Crystal  Symmetry  Method  Calculated least direct gap [eV]
Cs2Mg5B4N8  C2/c  HSE  3.91
Na2(BH4)Cl  No. 88  HSE  7.48